First-principles data

## underdense amorphous InGaZnO₄ of density 5.24 g/cm³, O atom (bonded to 1 In, 1 Ga and 1 Zn; 3.65 Å from the defect) at an O vacancy (charge 0; the missing O was bonded to 2 In and 2 Zn; nearest metals In at 2.1 Å, In at 2.1 Å, Zn at 2.5 Å, Zn at 2.6 Å and Ga at 3.7 Å)
r²SCAN results
remark: not checked against measurements; a learned potential made the glass; includes a lasting rearrangement of the glass; with the core hole its sign may differ
O 1s binding energy shift without final-state effects, relative to the O average in the defect-free film: 0.47 eV
initial-state ΔBE(O 1s) vs. the same atom without the defect: -0.17 eV